Nb3AsTe3(10-10) [P63/m], top layer Te, then Nb; r2SCAN meta-GGA; azimuthally averaged tensile surface stress: 0.2 N/m